Calculated properties

1. hexagonal Ti3Ir2Ge3 (P-62m), germanium-site silicon (Si_Ge), 1 in 9: HSE06 energy of substitution -0.25 eV
2. Pt2Pd4GeSi2 (P1), Cu substituting for Pt (3-fold site), 1 in 6: r2SCAN energy of substitution 0.78 eV
3. monoclinic ZnN4H8Cl2 (C2/m), chlorine-site selenium (Se_Cl), 1 in 6: PBEsol energy of substitution 3.05 eV
4. monoclinic Ta2Nb4As3P3 (Cm), niobium-site tungsten (W_Nb) (site 1 of 4), 1 in 12: rev-vdW-DF2 (remark: doubtful: it includes the strain energy of another functional's geometry) energy of substitution 1.28 eV
5. δ-Al3Ni2 (P-3m1), aluminum-site chromium (Cr_Al) (6-fold site), 1 in 18: mBEEF (remark: doubtful: it includes the strain energy of another functional's geometry) energy of substitution 2.14 eV
6. tetragonal HfRh4Zn2Si (P4/mmm), silicon-site aluminum (Al_Si), 1 in 4: r2SCAN+SOC (remark: doubtful: it includes the strain energy of another functional's geometry) energy of substitution -0.70 eV
7. PbSnO3 (R-3), Sb substituting for Sn, 1 in 8: BEEF-vdW (remark: doubtful: it includes the strain energy of another functional's geometry) energy of substitution 1.75 eV
8. indium antimonide-IV (Cmcm), indium-site nickel (Ni_In) (site 1 of 2), 1 in 12: PET-OMat-S (machine-learned potential) energy of substitution 0.57 eV